Simulation summary

compound, system, functional, remark, ¹⁷O QCC (C_Q) [MHz]
non-crystalline InGaZnO4, "O atom (bonded to 2 In and 2 Ga; to 1 In and 2 Ga without the defect; 3.78 Å from the defect) at an O vacancy (charge +2; the missing O was bonded to 1 In, 1 Ga and 1 Zn; nearest metals In at 2.2 Å, Ga at 2.4 Å, Zn at 2.7 Å, Zn at 2.8 Å and In at 3.2 Å)", LAK on r²SCAN geometries, such values missed their lab check; a learned potential made the glass, -2.48